DFT results

Within HSE, triclinic C<sub>14</sub>H<sub>26</sub>CoO<sub>6</sub> (P-1) is found to have a calculated minimum direct band gap of 3.92 eV. tetragonal GaCrRhO<sub>6</sub> (P4<sub>2</sub>nm) was studied in HSE, where its calculated minimum direct band gap equals 0.40 eV. monoclinic K<sub>2</sub>CeDySe<sub>4</sub> (P2/m) was studied in HSE (remark: 4f levels left out), where its calculated minimum direct band gap equals 2.81 eV. SrYCuSe3 (P21/m) was studied in HSE, where its calculated minimum direct band gap equals 1.49 eV and its calculated band gap including spin-orbit coupling equals 1.48 eV. Within HSE, monoclinic Ba<sub>3</sub>AgSi<sub>2</sub>O<sub>8</sub> (C2/m) is found to have a calculated minimum direct band gap of 1.59 eV. hexagonal KV<sub>3</sub>O<sub>6</sub>(SeO<sub>3</sub>)<sub>2</sub> (P6<sub>3</sub>) was studied in r²SCAN, where its calculated minimum direct band gap equals 2.95 eV. Within HSE, orthorhombic Tl<sub>2</sub>CrNpO<sub>8</sub> (Cmmm) is found to have a calculated minimum direct band gap of 2.29 eV. orthorhombic Li(NH<sub>3</sub>)I (Cmc2<sub>1</sub>) was studied in HSE, where its calculated minimum direct band gap equals 5.25 eV, its calculated band gap including spin-orbit coupling equals 4.95 eV and its calculated minimum vertical band gap in the presence of SOC equals 4.95 eV. monoclinic LiPaBr<sub>4</sub> (C2/m) was studied in HSE, where its calculated minimum direct band gap equals 0.91 eV. Within HSE, monoclinic K<sub>3</sub>Sr<sub>2</sub>MoO<sub>6</sub> (C2/m) is found to have a calculated minimum direct band gap of 2.00 eV. rhombohedral RbNi<sub>2</sub>S<sub>3</sub> (R-3m) was studied in HSE, where its calculated minimum direct band gap equals 1.50 eV and its calculated band gap including spin-orbit coupling equals 1.39 eV. Within r²SCAN, trigonal KNaCeF<sub>6</sub> (P-3) is found to have a calculated minimum direct band gap of 2.85 eV. Within HSE, monoclinic C<sub>7</sub>H<sub>8</sub>ClNO (P2<sub>1</sub>/c) is found to have a calculated minimum direct band gap of 3.47 eV and a calculated band gap including spin-orbit coupling of 3.45 eV. Within HSE, rhombohedral Rb<sub>3</sub>Cu<sub>3</sub>P<sub>2</sub> (R-3m) is found to have a calculated minimum direct band gap of 2.12 eV and a calculated band gap including spin-orbit coupling of 2.12 eV. Within HSE, Mg2PtIrO8 (Cmmm) is found to have a calculated minimum direct band gap of 0.35 eV. tetragonal KTlCl<sub>4</sub> (I4<sub>1</sub>/a) was studied in GW (G0W0 from r²SCAN), where its calculated minimum direct band gap equals 5.00 eV, its VBM quasiparticle weight Z equals 0.77, its Z factor at the conduction band edge equals 0.82, its calculated band gap including spin-orbit coupling equals 5.00 eV and its calculated minimum vertical band gap in the presence of SOC equals 5.00 eV. cubic Li<sub>4</sub>TlF<sub>7</sub> (F-43m) was studied in HSE, where its calculated minimum direct band gap equals 5.81 eV, its calculated band gap including spin-orbit coupling equals 5.79 eV and its calculated minimum vertical band gap in the presence of SOC equals 5.79 eV. Within GW (G0W0 from r²SCAN), Al4B6O15 (R3) is found to have a calculated minimum direct band gap of 9.58 eV, a VBM quasiparticle weight Z of 0.82 and a Z factor at the conduction band edge of 0.88. Within HSE, monoclinic Pb<sub>4</sub>VO<sub>5</sub>(BO<sub>3</sub>) (P2<sub>1</sub>/c) is found to have a calculated minimum direct band gap of 4.04 eV, a calculated band gap including spin-orbit coupling of 3.78 eV and a calculated minimum vertical band gap in the presence of SOC of 3.88 eV. orthorhombic CsAgPuS<sub>3</sub> (Cmcm) was studied in HSE, where its calculated minimum direct band gap equals 1.51 eV. Within HSE, bixbyite Al2O3 (Ia-3) is found to have a calculated minimum direct band gap of 7.35 eV and a calculated band gap including spin-orbit coupling of 7.32 eV. In experiments on Al2O3 (phase not stated), the band gap is 8.8 eV (approximate). In experiments on Al2O3 (α, R-3c), the band gap is 8.8 eV (direct). monoclinic LiMo<sub>3</sub>O<sub>8</sub> (C2/m) was studied in r²SCAN+U, where its calculated minimum direct band gap equals 2.38 eV. Within HSE, monoclinic Cs<sub>2</sub>KAsO<sub>4</sub> (P2<sub>1</sub>/m) is found to have a calculated minimum direct band gap of 5.47 eV and a calculated band gap including spin-orbit coupling of 5.43 eV. triclinic CsCuInP<sub>6</sub>O<sub>18</sub> (P-1) was studied in r²SCAN, where its calculated minimum direct band gap equals 1.45 eV. Within r²SCAN+rVV10, monoclinic Rb<sub>2</sub>K<sub>3</sub>AgBr<sub>6</sub> (C2/m) is found to have a calculated minimum direct band gap of 3.48 eV. tetragonal Bi<sub>3</sub>O<sub>4</sub>At (P4/mmm) was studied in HSE, where its calculated minimum direct band gap equals 1.85 eV, its calculated band gap including spin-orbit coupling equals 0.63 eV and its calculated minimum vertical band gap in the presence of SOC equals 0.67 eV. Within r²SCAN, monoclinic CuScSnSe<sub>3</sub> (P2<sub>1</sub>/m) is found to have a calculated minimum direct band gap of 1.06 eV and a calculated band gap including spin-orbit coupling of 0.98 eV. Within r²SCAN+rVV10, triclinic C<sub>18</sub>H<sub>11</sub>BF<sub>5</sub>NO (P-1) is found to have a calculated minimum direct band gap of 2.14 eV. tetragonal EuYbH<sub>2</sub>Br<sub>2</sub> (P4mm) was studied in r²SCAN, where its calculated minimum direct band gap equals 0.48 eV and its calculated band gap including spin-orbit coupling equals 0.00 eV. Mg3WO6 (R-3) was studied in GW (G0W0 from r²SCAN), where its calculated minimum direct band gap equals 5.70 eV, its VBM quasiparticle weight Z equals 0.76, its Z factor at the conduction band edge equals 0.80, its calculated band gap including spin-orbit coupling equals 5.52 eV and its calculated minimum vertical band gap in the presence of SOC equals 5.65 eV. tetragonal Ac<sub>2</sub>MgN<sub>2</sub>Br<sub>2</sub> (I4/mmm) was studied in HSE, where its calculated minimum direct band gap equals 2.13 eV, its calculated band gap including spin-orbit coupling equals 1.58 eV and its calculated minimum vertical band gap in the presence of SOC equals 2.09 eV. Within HSE, orthorhombic platinum tetrafluoride (Fdd2) is found to have a calculated minimum direct band gap of 3.45 eV, a calculated band gap including spin-orbit coupling of 3.34 eV and a calculated minimum vertical band gap in the presence of SOC of 3.34 eV.